RPBE//r²SCAN+rVV10 run on α-cristobalite SiO₂(101) surface with a single-silanol density of 4.9 nm⁻², reaction O-Zr(C5H5)(NMe2)2* + O3 → O-Zr(C5H5)(NMe2)(NMeCH2-OOOH)* (oxidant's insertion; following O-H* + ZrCp(NMe2)3 → O-Zr(C5H5)(NMe2)2* + HNMe2; the grafted Zr is bonded to one O of the surface), in-plane supercell area 1.63 nm² (remark: not checked against measurements; an electron probably moves on adsorption; the surface has already gained unpaired spins) finished: adsorption energy before reaction, E(adsorbed) − E(separated) = -0.06 eV
ωB97M-V//r²SCAN+rVV10 run on Si(100)-(2×1), with one H on each dimer atom, etch step (*Si)2(*SiH)SiF + H2O2(g) → (*Si)(*SiH)SiF(OH) + *Si(OH) (H2O2 breaking the Si-Si back bond), 1.18 nm² cell (remark: not checked against measurements) finished: E_ads of the reactant prior to reaction (more negative = stronger binding) = -0.41 eV, product energy with respect to the separated reactants = -4.74 eV
ωB97M-V//r²SCAN+rVV10 run on δ-ZnCl₂(100) surface, ligand transfer Cl* + Al(CH3)3 → CH3* + AlCl(CH3)2, which hands CH3 to a top Zn atom (originally bonded to 4 Cl), 1.82 nm² slab cell (remark: not checked against measurements) finished: E_ads of the reactant prior to reaction (more negative = stronger binding) = -0.53 eV, reaction energy from the separated reactants to the separated products = 0.44 eV, energy change from the separated reactants to the products as adsorbed, desorption not included = -0.17 eV, energy of the desorbed gaseous product relative to its adsorbed state = 0.61 eV, net reaction energy including product desorption, relative to the separated reactants, for the lowest-energy surface form found = 0.31 eV
ωB97M-V//r²SCAN+rVV10 run on bare Al₀.₅Ga₀.₅As(110), reaction PH3(g) → PH2* + H* (dissociative adsorption; PH2 goes to the Ga atom and H to the As atom) at two bonded surface atoms (bare Ga and bare As), in-plane supercell area 1.36 nm² (remark: not checked against measurements; one random arrangement of the alloy) finished: adsorption energy before reaction, E(adsorbed) − E(separated) = -0.79 eV, E_rxn (product vs. separated reactants) = -0.53 eV
RPBE//r²SCAN+rVV10 run on Ru(0001) with an ordered (2×2) adlayer of hcp-site O at θ = 1/4, reaction ZnEt2 → ZnEt* + Et* (dissociative adsorption), in-plane supercell area 1.01 nm² (remark: not checked against measurements; crowded by its periodic images) finished: adsorption energy before reaction, E(adsorbed) − E(separated) = 0.39 eV
HSE06-D3(BJ)//r²SCAN+rVV10 run on fluorinated bixbyite In₂O₃(111) at a bridging F coverage of 3.4 nm⁻², etch step HF(g) → F (on 1 In) + H (on 1 O) (HF splitting its H-F bond, starting over In and O), A_cell = 1.78 nm² (remark: not checked against measurements) finished: E_ads = E(surface + reactant) − E(surface) − E(reactant) = -1.07 eV, energy of reaction (infinitely separated reactants to product) = -1.08 eV
r²SCAN+rVV10 run on Si₀.₇₅Ge₀.₂₅(001)-(2×1), clean surface, reaction AsH3(g) → AsH2* + H* (dissociative adsorption) at the two atoms of one dimer (bare Si and bare Si), in-plane supercell area 2.41 nm² (remark: not checked against measurements; one random arrangement of the alloy) finished: adsorption energy before reaction, E(adsorbed) − E(separated) = -0.99 eV, E_rxn (product vs. separated reactants) = -2.47 eV
r²SCAN+rVV10 run on 4H-SiC(000-1), with one F on each top C atom, etch step F2(g) → F (near the surface, with no covalent bond to it) + F (on its neighbour Si), with the surface's C-Si parted (the first reaction of F2 near the C-Si back bond of (*Si)3CF), 0.98 nm² slab cell (remark: not checked against measurements; on the hexagonally stacked one of this polytype's two terraces) finished: E_ads of the reactant prior to reaction (more negative = stronger binding) = -0.11 eV, product energy with respect to the separated reactants = -0.68 eV
HSE06-D3(BJ)//r²SCAN+rVV10 run on NH₂/H-terminated AlN(10-10) (one NH₂ per surface Al, one H per surface N), reaction N-AlMeCl* + H → N-AlCl(CH2)* + H2 (hydrogen abstraction by a radical; following N-H* + AlMe2Cl → N-AlMeCl* + CH4; the grafted Al is bonded to one N and one NH2 of the surface), A_cell = 0.93 nm² (remark: not checked against measurements; no other adsorption site was searched) finished: E(pre-reaction complex) − E(surface) − E(gas-phase reactant) = -0.04 eV
rev-vdW-DF2//r²SCAN+rVV10 run on β-Si₃N₄(0001) surface with 6.0 NH₂/nm² and 6.0 NH/nm², reaction N-GaEt2* + NH3 → N-GaEt(NH2)* + C2H6 (co-reactant's ligand exchange; following N-H* + GaEt3 → N-GaEt2* + C2H6; the grafted Ga is bonded to one N and one NH2 of the surface), in-plane supercell area 1.50 nm² (remark: not checked against measurements) finished: adsorption energy before reaction, E(adsorbed) − E(separated) = -0.41 eV, reaction energy from separated reactants to separated products = -0.66 eV, E_rxn at the most stable site found (separated products vs. separated reactants) = -0.78 eV, E_rxn with the gaseous product still adsorbed, relative to the separated reactants = -0.86 eV, energy needed to release the adsorbed product into the gas phase = 0.20 eV
HSE06-D3(BJ)//r²SCAN+rVV10 run on OH-terminated α-Al₂O₃(0001) with a bridging-OH coverage of 15.3 per nm², reaction O-AlCl2* + H2O → O-AlCl(OH)* + HCl (co-reactant's ligand exchange; following O-H* + AlCl3 → O-AlCl2* + HCl; the grafted Al is bonded to one O and two OH of the surface), in-plane supercell area 1.37 nm² (remark: not checked against measurements) finished: adsorption energy before reaction, E(adsorbed) − E(separated) = -0.67 eV, reaction energy from separated reactants to separated products = 0.32 eV
ωB97M-V//r²SCAN+rVV10 with a CCSD(T) cluster correction run on H-terminated Si₀.₅Ge₀.₅(100)-(2×1) surface with one H per dimer atom, etch step (*Si)SiF3 + HF(g) → *SiH + SiF4(g) (HF breaking the last Si-Si back bond; once the site has reacted with 2 HF), starting site geometry: one Si bound to F (1.58 Å), F (1.59 Å), F (1.59 Å) and Si (2.33 Å), cell area: 1.22 nm² (remark: not checked against measurements; one random arrangement of the alloy) finished: E_ads of the reactant prior to reaction (more negative = stronger binding) = -0.28 eV, reaction energy from the separated reactants to the separated products = -1.58 eV, energy change from the separated reactants to the products as adsorbed, desorption not included = -1.86 eV, energy of the desorbed gaseous product relative to its adsorbed state = 0.28 eV
HSE06-D3(BJ)//r²SCAN+rVV10 run on hydroxylated wurtzite ZnO(10-10), with 3.0 terminal OH, 3.0 bridging OH and 3.0 H2O per nm², reaction O-H* + ZrCl4 → O-ZrCl3* + HCl (first ligand exchange), in-plane supercell area 1.34 nm² (remark: not checked against measurements; other bonds change too) finished: adsorption energy before reaction, E(adsorbed) − E(separated) = -2.35 eV, reaction energy from separated reactants to separated products = -1.12 eV, E_rxn with the gaseous product still adsorbed, relative to the separated reactants = -1.12 eV, energy needed to release the adsorbed product into the gas phase = 0.01 eV
r²SCAN+rVV10 run on Ge(100)-(2×1), with one H on each dimer atom, reaction Ge-H* + MoO2Cl2 → Ge-MoO2Cl* + HCl (ligand exchange on a hydrogen-ended surface), 1.28 nm² cell (remark: not checked against measurements) finished: adsorption energy before reaction, E(adsorbed) − E(separated) = -0.48 eV, reaction energy from separated reactants to separated products = 0.44 eV, E_rxn with the gaseous product still adsorbed, relative to the separated reactants = 0.18 eV, energy needed to release the adsorbed product into the gas phase = 0.25 eV
ωB97M-V//r²SCAN+rVV10 run on hydroxylated monoclinic ZrO₂(-111), with 4.5 bridging OH per nm², etch step *Zr + *OH + HF(g) → *Zr-F + H2O(g) (HF turning OH into H2O), 1.33 nm² slab cell (remark: not checked against measurements) finished: E_ads of the reactant prior to reaction (more negative = stronger binding) = -0.90 eV, reaction energy from the separated reactants to the separated products = -0.47 eV, energy change from the separated reactants to the products as adsorbed, desorption not included = -1.73 eV, energy of the desorbed gaseous product relative to its adsorbed state = 1.26 eV
HSE06-D3(BJ)//r²SCAN+rVV10 run on clean GaAs(001)-(2×4)β2, reaction PH2C(CH3)3(g) → PHC(CH3)3* + H* (dissociative adsorption; PHC(CH3)3 goes to the Ga atom and H to the As atom) at a threefold atom at the trench's edge and the dimer atom that it bears (bare Ga and bare As), in-plane supercell area 2.55 nm² (remark: not checked against measurements) finished: adsorption energy before reaction, E(adsorbed) − E(separated) = -1.60 eV, E_rxn (product vs. separated reactants) = -0.93 eV
RPBE//r²SCAN+rVV10 run on H-capped GaP(001)-2×2, reaction In(CH3)3(g) + H* → In(CH3)2* + CH4(g) (exchange with a surface group; the molecule's C atom bonds to the surface group's H atom, and the rest of the molecule stays on the surface) at a surface P atom, every dimer bearing a single H, lateral cell area of 1.18 nm² (remark: not checked against measurements) finished: adsorption energy before reaction, E(adsorbed) − E(separated) = 0.11 eV, reaction energy from separated reactants to separated products = -1.11 eV, E_rxn with the gaseous product still adsorbed, relative to the separated reactants = -0.94 eV, energy needed to release the adsorbed product into the gas phase = -0.18 eV
HSE06-D3(BJ)//r²SCAN+rVV10 run on α-AlF3(01-12) at its fivefold site, ligand transfer F* + GaCl3 → Cl* + GaFCl2, which hands Cl to a top Al atom (originally bonded to 5 F), 1.92 nm² cell (remark: not checked against measurements) finished: E_ads of the reactant prior to reaction (more negative = stronger binding) = -1.71 eV
RPBE//r²SCAN+rVV10 run on otherwise bare GaN(11-20), reaction NH3(g) + CH3* → NH2* + CH4(g) (exchange with a surface group; the molecule's H atom bonds to the surface group's C atom, and the rest of the molecule stays on the surface) at a surface Ga atom, H on an adjacent N, 1.14 nm² surface cell (remark: not checked against measurements) finished: adsorption energy before reaction, E(adsorbed) − E(separated) = -1.03 eV, reaction energy from separated reactants to separated products = 0.23 eV
rev-vdW-DF2//r²SCAN+rVV10 run on fivefold site of GaF₃(01-12), ligand transfer F* + SiCl2(CH3)2 → Cl* + SiFCl(CH3)2, which hands Cl to a top Ga atom (originally bonded to 5 F), 2.01 nm² slab cell (remark: not checked against measurements) finished: E_ads of the reactant prior to reaction (more negative = stronger binding) = -0.90 eV, energy change from the separated reactants to the products as adsorbed, desorption not included = -1.30 eV
rev-vdW-DF2//r²SCAN+rVV10 run on clean Cu(110), etch step HF(g) → F (on 2 Cu) + H (on 3 Cu) (HF breaking its H-F bond), 1.08 nm² slab cell (remark: not checked against measurements) finished: E_ads of the reactant prior to reaction (more negative = stronger binding) = -0.22 eV, product energy with respect to the separated reactants = -0.61 eV
rev-vdW-DF2//r²SCAN+rVV10 run on clean m-HfO₂(-111), etch step SF6(g) → 3 F (each on 1 Hf) + SF3 (near the surface, with no covalent bond to it), where the SF3 is held as a cation (SF6 breaking its S-F bond), 1.31 nm² slab cell (remark: not checked against measurements) finished: E_ads of the reactant prior to reaction (more negative = stronger binding) = -0.28 eV
rev-vdW-DF2//r²SCAN+rVV10 run on bare Mo(110), reaction aniline → NHPh* + H* (dissociative adsorption), 1.12 nm² cell (remark: not checked against measurements) finished: adsorption energy before reaction, E(adsorbed) − E(separated) = -3.16 eV, E_rxn (product vs. separated reactants) = -3.14 eV, reaction energy for the lowest-energy site found, from separated reactants to product = -3.67 eV
r²SCAN+rVV10 run on (110) MgF₂, ligand transfer F* + SiHCl(CH3)2 → Cl* + SiHF(CH3)2, which hands Cl to a top Mg atom (originally bonded to 5 F), 1.58 nm² slab cell (remark: not checked against measurements) finished: E_ads of the reactant prior to reaction (more negative = stronger binding) = -1.01 eV, energy change from the separated reactants to the products as adsorbed, desorption not included = -0.62 eV
rev-vdW-DF2//r²SCAN+rVV10 run on uncovered MgO (100) crystal face, etch step Br2(g) → Br (on 1 Mg) + Br (on 1 O) (Br2 breaking its Br-Br bond), A_cell = 1.41 nm² (remark: not checked against measurements) finished: E_ads = E(surface + reactant) − E(surface) − E(reactant) = -0.84 eV
RPBE//r²SCAN+rVV10 run on clean Si(001)-2×1, with one P atom in the nearest like top site that isn't bonded to the site, reaction SiH4(g) → SiH3* + H* (dissociative adsorption) at the two atoms of one dimer (bare Si and bare Si), 2.36 nm² cell (remark: not checked against measurements) finished: adsorption energy before reaction, E(adsorbed) − E(separated) = 0.04 eV, E_rxn (product vs. separated reactants) = -1.75 eV
RPBE//r²SCAN+rVV10 run on bare anatase TiO₂ (101) slab, ligand transfer O* + Hhfac → O-H* + hfac*, which hands hfac to a top Ti atom (originally bonded to 5 O), 1.55 nm² slab cell (remark: not checked against measurements) finished: E_ads of the reactant prior to reaction (more negative = stronger binding) = 0.46 eV, product energy with respect to the separated reactants = 0.57 eV, reaction energy (from the separated reactants to the product, in the surface's lowest form found) = 0.14 eV